Ni2Al3 intermetallic (P-3m1, no. 164), bound Br–vacancy pair, with the vacancy on the Ni site,, Br in 7-fold Al coordination by DFT (r2SCAN) => Br vibrational energy ħω (lowest of three modes, frozen host lattice) 14 meV, Br LVM energy (middle of 3 modes, fixed host) 14 meV, vibrational quantum hν of Br in a rigid host (stiffest of three modes) 29 meV